Calculated properties

In2Rh3Ba (P6/mmm, hexagonal) was studied in r²SCAN, where its plasma frequency equals 4.75 eV, its rms electron group velocity at E_F equals 5.79 ×10⁵ m/s, its interconnect figure of merit ρλ equals 14.6 ×10⁻¹⁶ Ω m², its lowest free-carrier plasma energy equals 3.14 eV, its largest intraband plasma frequency equals 6.93 eV and its resistivity scaling figure of merit ρλ for the best axis equals 7.80 ×10⁻¹⁶ Ω m². Ti5B2As (I4/mcm) was studied in r²SCAN, where its plasma frequency equals 2.29 eV, its rms electron group velocity at E_F equals 1.78 ×10⁵ m/s, its interconnect figure of merit ρλ equals 19.5 ×10⁻¹⁶ Ω m², its lowest free-carrier plasma energy equals 2.28 eV, its largest intraband plasma frequency equals 2.30 eV and its resistivity scaling figure of merit ρλ for the best axis equals 17.9 ×10⁻¹⁶ Ω m². Within r²SCAN, CaAgO2 (Cmmm) is found to have a plasma frequency of 2.66 eV, an rms electron group velocity at E_F of 4.30 ×10⁵ m/s, an interconnect figure of merit ρλ of 30.8 ×10⁻¹⁶ Ω m², a lowest free-carrier plasma energy of 1.86 eV, a largest intraband plasma frequency of 3.12 eV and a resistivity scaling figure of merit ρλ for the best axis of 23.9 ×10⁻¹⁶ Ω m². Bi3AuPd4Ba2 (P-4m2, tetragonal) was studied in r2SCAN+rVV10, where its plasma frequency equals 3.87 eV, its rms electron group velocity at E_F equals 5.52 ×10⁵ m/s, its interconnect figure of merit ρλ equals 19.0 ×10⁻¹⁶ Ω m², its lowest free-carrier plasma energy equals 2.60 eV, its largest intraband plasma frequency equals 4.36 eV and its resistivity scaling figure of merit ρλ for the best axis equals 14.9 ×10⁻¹⁶ Ω m². Within r²SCAN, V3Al (Pm-3n) is found to have a plasma frequency of 2.62 eV, an rms electron group velocity at E_F of 2.02 ×10⁵ m/s and an interconnect figure of merit ρλ of 16.4 ×10⁻¹⁶ Ω m². Tl3SbO7 (Cmcm, orthorhombic) was studied in r²SCAN, where its plasma frequency equals 0.74 eV, its rms electron group velocity at E_F equals 2.96 ×10⁵ m/s, its interconnect figure of merit ρλ equals 411 ×10⁻¹⁶ Ω m², its lowest free-carrier plasma energy equals 0.70 eV, its largest intraband plasma frequency equals 0.77 eV and its resistivity scaling figure of merit ρλ for the best axis equals 296 ×10⁻¹⁶ Ω m². Within r²SCAN, Ga2Co3Y (P6/mmm, hexagonal) is found to have a plasma frequency of 1.78 eV, an rms electron group velocity at E_F of 1.83 ×10⁵ m/s, an interconnect figure of merit ρλ of 31.0 ×10⁻¹⁶ Ω m², a lowest free-carrier plasma energy of 1.65 eV, a largest intraband plasma frequency of 2.01 eV and a resistivity scaling figure of merit ρλ for the best axis of 25.8 ×10⁻¹⁶ Ω m². Within r²SCAN, Ru3Ta2Ti (P4/mmm, tetragonal) is found to have a plasma frequency of 4.80 eV, an rms electron group velocity at E_F of 4.10 ×10⁵ m/s, an interconnect figure of merit ρλ of 9.82 ×10⁻¹⁶ Ω m², a lowest free-carrier plasma energy of 4.41 eV, a largest intraband plasma frequency of 4.98 eV and a resistivity scaling figure of merit ρλ for the best axis of 9.62 ×10⁻¹⁶ Ω m².